DFT results

crystal; symmetry; case; functional; remark; result
Bi2Ca4SrO2; Pmm2; -; DFT-r2SCAN; -; bulk modulus 53 GPa
SnVS4; Pmn2_1; -; BEEF-vdW; -; net moment 0.2 μB/atom
In3SbS6; P2_1/m; (010) slab, 7.7 Å film; DFT (LDA); doubtful: it includes the strain energy of another functional's geometry; surface energy 0.6 J/m2
Pt5Fe2Ge; Pbam; point defect Si_Ge, 1 in 4; BEEF-vdW; -; "density of states within about 0.4 eV of the Fermi level 0.936 states/eV per atom; net spin moment of the cell 0.001 μB; largest spin moment on one atom 3.047 μB"